[r2SCAN+rVV10] ZrNpSr2S6 in P21/c: conduction-band effective mass along b = 6.1 m_0, electron eff. mass (25° off the (100) normal) = 8.5 m_0, effective electron mass at 5° to the [10−1] direction = 30 m_0
[r2SCAN+U] Ca3MgFe2C6O18 in P-1: electron effective mass at 3° from the a axis = 4.1 m_0, effective mass of electrons (3° from the normal to the a–c plane) = 4.3 m_0
[r2SCAN+rVV10] C16H20CoMo6N6O22 in P-1: me* along a = 2.3 m_0, electron effective mass at 12° from the b axis = 21 m_0
[r2SCAN] Am3AlNiS7 in P63: in-plane electron effective mass m*ab = 17 m_0, electron m* (∥ c) = 16 m_0
[r2SCAN+U+rVV10] CrTlRb2Br6 in P21/c: conduction-band effective mass along b = 6.7 m_0, electron eff. mass (21° off the (100) normal) = 9.0 m_0
[r2SCAN+rVV10] C24H28LiN8PrS4 in I-4: in-plane electron effective mass m*ab = 2.9 m_0
[r2SCAN+U] Y3Fe4CmO12 in Pm: electron m* (∥ c) = 2.8 m_0, me* along a = 8.3 m_0, conduction-band effective mass along b = 11 m_0
[r2SCAN+rVV10] ZrI2 in P-1: effective electron mass at 5° to the [111] direction = 2.0 m_0, effective electron mass at 12° to the [10−1] direction = 8.1 m_0, effective electron mass at 19° to the [01−1] direction = 9.8 m_0